Computed values

DFT (r2SCAN) gives the Cl-F pair (Cl on Cu's site and F on Cu's site) in Cu [Fm-3m, #225] (108-site supercell, pair separation 2.83 Å, lattice-site separation 3.57 Å, 4 common host neighbors) a shortest fluorine-copper distance of 2.20 Å and a distance of the fluorine atom from its nominal lattice position of 0.68 Å.